DFT results

formula & case & method & remark & result \\
\hline
TiCl$_4$/Al(CH$_3$)$_2$Cl/H$_2$ thermal ALD process for TiAl on Al-terminated γ-TiAl(110) & doses: 10 Pa for 2 s then 100 Pa for 10 s then 100 Pa for 10 s, with 5 s purges & a mean-field microkinetic model on r2SCAN+rVV10//rev-vdW-DF2 (worse than guessing on published processes) & this model missed its lab check; saturation is unsure, as dense layers rebuild the surface; the slab's lower magnetic state isn't used; no growth of TiAl, with solid C favoured; that may be false, as this functional puts deposition too far uphill; the co-reactant alone keeps depositing its own metal; not yet steady & net growth per cycle (GPC) of Al at 300 °C 0.30 atoms/nm²; net growth per cycle (GPC) of Ti at 300 °C 0.00 atoms/nm² \\
monoclinic ZrO$_2$ & native Zr interstitial, charge +1, spin 1/2, about C1 symmetry, nucleus: O with 4 Zr at 2.13 to 2.28 Å, 3.41 Å from the atom with the most spin & r2SCAN on HSE06 geometries & in a test radical the isotropic part was over 25% off the all-electron value & isotropic hyperfine interaction with the oxygen-17 nucleus -10.9 MHz; b(¹⁷O) in A∥ = a + 2b -2.85 MHz \\
a 3-atom Co cluster on bare monoclinic HfO2(-111) & lowest heaped or upright form & r2SCAN+rVV10 & the heaped form may be barely stable, or a saddle & min. d(Co–Co), intracluster 2.20 Å; closest contact with a surface O atom 1.87 Å; net Bader charge of the cluster 0.29 e; sum of the Hirshfeld spin moments of the cluster atoms 5.3 μ_B; adhesion energy of the cluster to the support, without cluster relaxation energy (positive = attractive) 3.91 eV \\
interstitial C atom in the subsurface layers of the Al/Rh-terminated RhAl(110) slab & 1.3 carbon atoms per nm², in the most stable of the sites lying 2.15 to 4.3 Å under the surface & r2SCAN+rVV10 on rescaled rev-vdW-DF2 geometries & the same calculation in rev-vdW-DF2 missed its lab check on pure metals & C incorporation energy referenced to gaseous CH$_4$ minus 2 H$_2$ (negative means exothermic) 5.27 eV; energy referenced to carbon adsorbed on the surface 2.06 eV \\